First-principles data

Task: estimate the B3LYP-D4/C-PCM with no outer waters result for the aqueous species Ni(C₂H₃O₂)₃(H₂O)₃⁻ (octahedral, triplet, ligand bound by 3 carboxyl O; ligand, in any protonation state: acetate).
Answer: bond length from Ni to the ligand's carboxyl O 2.074 Å, shortest bond length from Ni to water 2.112 Å and longest bond length from Ni to water 2.117 Å

Q: What does ωB97M-V/SMD//B3LYP-D4 give for the aqueous oxidation of the In-P bond of In(OH)2(H2O)-PH2 (a cluster model of InP) by H2O2 (6 further explicit waters, etchant at 1 mol/L, multistep oxidation) (remark: this method missed its lab check; the change with temperature is unreliable; probably too high, as this functional overestimates saddles with a long O-O bond; the metal has fewer neighbors than in many solids, so may react far more easily than its film; the metal may hold too few waters; ωB97M-V's barriers on metals are below measured ones)?
A: The Gibbs energy barrier at 80 °C (largest rise from the reactants or any minimum reached first) is 123.4 kJ/mol and the log10 of the Eyring rate per bond in s⁻¹ (80 °C, 1 mol/L of etchant) is -5.4.

Task: estimate the r2SCAN on r2SCAN+rVV10 geometries result for a C atom (in CO; bonded to O, and to 2 Pt of the surface) of the adsorbed product of the step CoCp(CO)2 → Co(C5H5)(CO)* + CO* on bare Pt(111) (coverage 0.94 per nm²) (remark: not fully relaxed in its magnetic state; the product may have lower forms).
Answer: Bader charge of C (ground state) 0.96 e, Bader charge of C (with the core hole, counting its charge) 0.22 e and adsorbate's gain of Bader electrons with the core hole (which overstates the charge transfer) 1.18

Task: estimate the PBEsol ΔSCF on r2SCAN+rVV10 geometries result for a surface O atom (bonded to H and Ga; accepting 2 H bonds from O, donating an H bond to F; 0.1 Å below the adsorbate-free surface's top heavy atom) beside reacted MoF6 (turned into F6MoO (with O from the slab, on Ga)) on GaN(0001) with three OH and one H₂O per four outermost Ga atoms, one on each (surface concentration Γ = 0.95 nm⁻²) (remark: its lab check passed, but had no case like this; the slab has an unscreened polarization field; the surface is metastable, as it has a lower form; the slab's own field lowers the top's lines by roughly 0.2 eV against the substrate's; other products may be lower).
Answer: core-level O 1s binding energy (from the vacuum level of the adsorbate-free surface, calibrated to one measured line) 536.14 eV